Calculated properties

ordered In0.375Ga0.625P0.5As0.5 (Cm) by MACE-MPA-0+D3(BJ) (machine-learned potential) => Hill-averaged shear modulus GH 32.02 GPa, Hill-averaged Young's modulus 83.63 GPa, Γ-point frequency of the computational cell's topmost phonon branch 336.2 1/cm, mixing enthalpy with respect to Pmc21 In2PAs and Pmc21 Ga2PAs 28.37 meV/atom, Hill-averaged Poisson ratio 0.306, Vickers hardness predicted by an empirical model 4.836 GPa
ordered Hf0.375Zr0.625N (P-1), neutral vacant nitrogen site (Va_N) (site 2 of 4), 32-atom host supercell, chemical potentials taken from the elemental phases by PET-MAD-S 1.6 (machine-learned potential) => formation enthalpy 3.22 eV
P1 Pt1 Ru1, thin (110)-oriented layer, about 8 Å thick, with gold in place of the outermost platinum by vdW-DF-cx => workfunction 4.88 eV
C2 P1 Ta4 Zn1 (P-6m2), gallium replacing zinc (Ga_Zn), 1-in-4 replacement by PBEsol => substitution energy E_sub -0.67 eV
ordered CoGa0.8Al0.2 (110) (P4/mmm), film thickness 4.0 Å by PET-OMat-S (machine-learned potential) => E_surf 1.55 J/m²
Al1 Pt6 Y2, thin (001)-oriented layer, film thickness ~12 Å, plane indexed on the ordered lattice, Au replacing the outermost Pt atoms by HSE06 (remark: doubtful) => density of electronic states g(E) within roughly 0.2 eV on either side of the Fermi level 0.390 states/eV per atom
Ag1 Bi2 Pt1 (P-3m1) by AM05 => density of electronic states g(E) within roughly 0.4 eV on either side of the Fermi level 0.383 states/eV per atom
B2 Ba2 Ca1 S6 (C2/m) by HSE06 => lattice parameter a 11.52 Å, unit-cell parameter b 6.550 Å, lattice parameter c 8.066 Å, density ρ 3.296 g/cm^3, average nearest-neighbor distance 2.163 Å, conventional unit cell angle β 118.9 °